* gas-phase reaction SiMe2(OMe)2 + H2O → SiMe(OH)(OMe)2 + CH4: transition-state theory on ωB97M(2)//PBE0-D3(BJ) (remark: not checked against measurements; the barrier from the reactants' complex may be much higher) decadic logarithm of the rate per molecule (s⁻¹) at T = 200 °C with 100 Pa of the co-reactant -18.5, decadic logarithm of the rate per molecule (s⁻¹) at T = 300 °C with 100 Pa of the co-reactant -15.0, decadic logarithm of the rate per molecule (s⁻¹) at T = 400 °C with 100 Pa of the co-reactant -12.5
* the gas-phase reaction Mo(OMe)6 + NH3 → Mo(NH2)(OMe)5 + MeOH: transition-state theory on CCSD(T)//PBE0-D3(BJ) (remark: not checked against measurements; the barrier from the reactants' complex may be much higher) decadic logarithm of the rate per molecule (s⁻¹) at T = 200 °C with 100 Pa of the co-reactant -7.9, decadic logarithm of the rate per molecule (s⁻¹) at T = 300 °C with 100 Pa of the co-reactant -6.2, decadic logarithm of the rate per molecule (s⁻¹) at T = 400 °C with 100 Pa of the co-reactant -5.0
* gas-phase reaction Ta(NtBu)(NMe2)3 + H2 → Ta(NtBu)H(NMe2)2 + HNMe2: transition-state theory on ωB97M-V//PBE0-D3(BJ) (remark: not checked against measurements) decadic logarithm of the rate per molecule (s⁻¹) at T = 200 °C with 100 Pa of the co-reactant -8.0, decadic logarithm of the rate per molecule (s⁻¹) at T = 300 °C with 100 Pa of the co-reactant -5.8, decadic logarithm of the rate per molecule (s⁻¹) at T = 400 °C with 100 Pa of the co-reactant -4.4
* the gas-phase reaction Sr(iPr-amd)2 + H2O → Sr(OH)(iPr-amd) + HiPr-amd, iPr-amd: N,N'-diisopropylacetamidinato: transition-state theory on ωB97M-V//PBE0-D3(BJ) (remark: not checked against measurements; the saddle lies below the separated products; the reactants first form a complex; the barrier from the reactants' complex may be much higher) decadic logarithm of the rate per molecule (s⁻¹) at T = 200 °C with 100 Pa of the co-reactant 5.8, decadic logarithm of the rate per molecule (s⁻¹) at T = 300 °C with 100 Pa of the co-reactant 6.5
* gas-phase reaction Sn(acac)2 + H2O → Sn(OH)(acac) + Hacac, acac: acetylacetonato: transition-state theory on r²SCAN-D4//PBE0-D3(BJ) (remark: not checked against measurements; the barrier from the reactants' complex may be much higher) decadic logarithm of the rate per molecule (s⁻¹) at T = 200 °C with 100 Pa of the co-reactant -4.1, decadic logarithm of the rate per molecule (s⁻¹) at T = 300 °C with 100 Pa of the co-reactant -2.9, decadic logarithm of the rate per molecule (s⁻¹) at T = 400 °C with 100 Pa of the co-reactant -2.1
* gas-phase reaction Sb(OtBu)3 + H2O → Sb(OH)(OtBu)2 + tBuOH: transition-state theory on r²SCAN-D4//PBE0-D3(BJ) (remark: not checked against measurements; the barrier from the reactants' complex may be much higher) decadic logarithm of the rate per molecule (s⁻¹) at T = 200 °C with 100 Pa of the co-reactant -2.2, decadic logarithm of the rate per molecule (s⁻¹) at T = 300 °C with 100 Pa of the co-reactant -1.5, decadic logarithm of the rate per molecule (s⁻¹) at T = 400 °C with 100 Pa of the co-reactant -1.0
* gas-phase reaction TaF5 + NH3 → TaF4(NH2) + HF: transition-state theory on PBE0-D3(BJ) (remark: not checked against measurements; the saddle lies below the separated products; the barrier from the reactants' complex may be much higher) decadic logarithm of the rate per molecule (s⁻¹) at T = 200 °C with 100 Pa of the co-reactant -1.8, decadic logarithm of the rate per molecule (s⁻¹) at T = 300 °C with 100 Pa of the co-reactant -0.9, decadic logarithm of the rate per molecule (s⁻¹) at T = 400 °C with 100 Pa of the co-reactant -0.3
* gas-phase reaction Nb(NtBu)(NEt2)3 + SiH4 → Nb(NtBu)H(NEt2)2 + SiH3(NEt2): transition-state theory on ωB97M(2)//ωB97M-V (remark: not checked against measurements; the saddle lies below the separated products; a lower saddle may have been missed) decadic logarithm of the rate per molecule (s⁻¹) at T = 200 °C with 100 Pa of the co-reactant -4.8, decadic logarithm of the rate per molecule (s⁻¹) at T = 300 °C with 100 Pa of the co-reactant -3.7, decadic logarithm of the rate per molecule (s⁻¹) at T = 400 °C with 100 Pa of the co-reactant -3.0